Calculations on an O atom (bonded to 2 In and 2 Ga; 2.76 Å from the defect) at interstitial H (charge -1; as H on metal; nearest metals In at 1.8 Å, Ga at 1.9 Å, Ga at 3.2 Å, In at 3.3 Å and Ga at 3.7 Å) in non-crystalline In-Ga oxide of metal composition In:Ga = 1:2 with LAK on r²SCAN geometries (remark: such values missed their lab check; a learned potential made the glass; usually not the lowest form at this charge) yield a C_Q(¹⁷O) of -1.90 MHz.

Calculations on an O atom (bonded to 2 Ga and 2 Zn; 3.41 Å from the defect) at interstitial H (charge +1; as a hydroxyl; nearest metals Ga at 2.5 Å, Zn at 2.5 Å, Ga at 2.7 Å, Ga at 3.4 Å and In at 3.4 Å) in amorphous InGaZnO$_4$ quenched at 270 K/ps with LAK on r²SCAN geometries (remark: such values missed their lab check; a learned potential made the glass) yield a C_Q(¹⁷O) of -1.81 MHz.

Calculations on an O atom (bonded to 3 In and 1 Ga; 3.68 Å from the defect) at an O vacancy holding two H (charge 0; as two H on metals; the missing O was bonded to 2 In, 1 Ga and 1 Zn; nearest metals Ga at 2.0 Å, In at 2.4 Å, Zn at 2.4 Å, In at 2.5 Å and In at 3.2 Å) in amorphous In-Ga-Zn oxide (In:Ga:Zn = 4:1:1) with LAK on r²SCAN geometries (remark: such values missed their lab check; a learned potential made the glass) yield a C_Q(¹⁷O) of 3.74 MHz.

With HSE06 on r²SCAN geometries, we obtain for an O atom (bonded to 3 Ga; 3.49 Å from the defect) at an O vacancy (charge +2; the missing O was bonded to 2 Ga and 1 Zn; nearest metals Zn at 2.6 Å, Ga at 2.9 Å, Ga at 3.0 Å, Ga at 3.1 Å and Ga at 3.2 Å) in amorphous Ga-Zn oxide (Ga:Zn = 2:1) (remark: such values missed their lab check; a learned potential made the glass) a C_Q(¹⁷O) of 4.53 MHz.